formula & symmetry & system & theory & remark & aluminum-27 nuclear quadrupole coupling eQV_zz/h [MHz] & Voronoi atomic spin population ρ [electrons] \\
\hline
AlN & - & pair made of Zr at the Al position and B at the Al position (Zr_Al–B_Al), charge -1, spin 1, about Cs symmetry, nucleus: Al with 4 N at 1.87 to 1.90 Å, 5.39 Å from the atom with the most spin, mean of 2 alike & r2SCAN on HSE06 geometries & sensitive to the k-mesh & 2.08 & 0.010 \\
α-Al2O3 & R-3c & C on O's site next to C on O's site, charge 0, spin 1, about C1 symmetry, nucleus: Al with 5 O at 1.86 to 2.06 Å, 3.28 Å from the atom with the most spin & r2SCAN on HSE06 geometries & - & -4.79 & 0.058 \\